Calculated properties

## Fe3NiP2 (Pmm2, orthorhombic)
r²SCAN results
calculated density: 7.21 g/cc
decomposition energy ΔE_d (compound minus competing phases): 17 meV per atom
cohesive energy (E_coh): 4.60 eV per atom
DOS at the Fermi level: 0.36 per eV per atom

## NaSrP (P-62m, hexagonal)
r²SCAN results
calculated density: 3.10 g/cc
decomposition energy ΔE_d (compound minus competing phases): -82 meV per atom
cohesive energy (E_coh): 3.08 eV per atom